Within r2SCAN meta-GGA, a Hf5N4Y(201) slab in C2/m, No. 12 is found to have a surface formation energy of 2.07 J/m².
TaTe6V2 in C2/m, No. 12 was studied in r2SCAN+rVV10, where its magnetization M equals 0.00 μ_B/atom.
Within HSE06 hybrid DFT, Ca23Hf4O32Ta in Cmmm, No. 65 is found to have a calculated VBM–CBM gap of 1.79 eV.
Sc3SeTe2 in C2/m, No. 12 was studied in r2SCAN+rVV10, where its density equals 5.54 g cm⁻³, its decomposition energy ΔE_d (compound minus competing phases) equals 64 meV/atom, its cohesive energy of the solid equals 4.88 eV atom⁻¹ and its electronic density of states at the Fermi level N(E_F) equals 0.40 per eV per atom.
Within r2SCAN meta-GGA, an Al3RuZr2(10-10) slab in P6_3/mmc, No. 194 is found to have a surface formation energy of 1.72 J/m².
BaZnO2 (barium zincate) in P3_121, No. 152 was studied in HSE06 hybrid DFT, where its smallest HSE06 direct gap between the first and second conduction bands near the band edge (up to 5 eV) equals 1.47 eV.
Within r2SCAN meta-GGA, BeCu64 in Fm-3m, No. 225 (no spin) is found to have a calculated VBM–CBM gap of 0.00 eV.
Ba7O48Ta16Zn in Cm, No. 8 was studied in B3LYP, where its formation energy from the elements equals -3.24 eV atom⁻¹.
Within r2SCAN meta-GGA, Fe3Rh4Si in R-3m, No. 166 is found to have a shear modulus of 35 GPa and a modulus of elasticity of 100 GPa.
Within the study of doping limits (r2SCAN, against HSE06's band edges), ZnSb2O6 (zinc antimonate) in P4_2/mnm, No. 136 is found to have an n-type doping limit below the conduction band minimum of -1.439 eV and a p-type pinning level E_pin − E_VBM of 1.56 eV.
Within r2SCAN meta-GGA, FO4PSn in Pnma, No. 62 is found to have a bulk modulus B_0 of 66 GPa.
A N_i center in Bi4InPd15 in P4/mmm, No. 123 was studied in r2SCAN meta-GGA, where its E_bind (single N interstitial) equals -2.24 eV, its volume occupied by a single inserted N atom equals 10.4 Å³ and its change in total magnetic moment of the cell on adding one N atom equals 0.00 μ_B.